Computed values

With r²SCAN+rVV10, we obtain for the reaction Cl* + Hf(NEtMe)4 → NEtMe* + HfCl(NEtMe)3 (Hf(NEtMe)4 = tetrakis(ethylmethylamido)hafnium) on m-HfO₂(1̄11) with surface chlorine in both bridging (6.9 nm⁻²) and terminal (2.3 nm⁻²) positions (1.31 nm² surface unit cell) (remark: this method missed its lab check on barriers; includes the strain of a crowded layer) a reaction barrier from the adsorbed state of 1.59 eV and an E_TS − E(separated reactants) of 0.77 eV. With transition-state theory on r²SCAN+rVV10, we obtain for the reaction RuO4 → RuO3* + O* at a full inhibitor layer of 1,2,4-triazole (bound by triazole → C2H2N3* + ½ H2; 5.6 per nm²) on bare TiN(100) (1.78 nm² cell, gas at 10 Pa) (remark: not checked against measurements; from a constrained structure, not a true saddle; the top may be a constrained point on the way into the layer; with estimated vibrations) a base-10 logarithm of the Arrhenius A factor for reaction from the adsorbed precursor state in s⁻¹ at 250 °C of 11.1, a lg(k/s⁻¹) for the reaction starting from the adsorbed state, 250 °C of 1.4 and a log10(k_−1/s⁻¹) for the reverse step at 250 °C of -11.7. Calculations on tricarbonyl(trimethylenemethane)ruthenium adsorbed on a full inhibitor layer of phenylphosphonic acid (bound by PhPO3H2 + OH* → PC6H6O3* + H2O; 3.4 per nm²), less one molecule per cell, on a-SiO₂ slab with 4.1 surface OH per nm² (surface cell area 1.45 nm², p = 10 Pa) with transition-state theory on rev-vdW-DF2//r²SCAN+rVV10 (remark: not checked against measurements; one patch of a glass that a learned potential made; the slab has a lower form; with estimated vibrations) yield a log10 of the equilibrium fractional coverage of the molecular (non-dissociated) precursor state at 250 °C, ignoring its reactions of -7.4. Calculations on tris(acetylacetonato)ruthenium adsorbed on a full inhibitor layer of bis(dimethylamino)dimethylsilane (bound by SiMe2(NMe2)2 → SiC6H17N2* + ½ H2; 1.9 per nm²) on bare Ru(0001) surface (1.57 nm² surface unit cell) with transition-state theory on rev-vdW-DF2//r²SCAN+rVV10 (remark: not checked against measurements; with estimated vibrations) yield an activation energy for molecular desorption from the Arrhenius equation at 250 °C of 0.83 eV, a common logarithm of k_des in s⁻¹ for the molecularly adsorbed species leaving intact at 150 °C of 9.6, a common logarithm of k_des in s⁻¹ for the molecularly adsorbed species leaving intact at 250 °C of 11.6 and a common logarithm of k_des in s⁻¹ for the molecularly adsorbed species leaving intact at 350 °C of 12.8.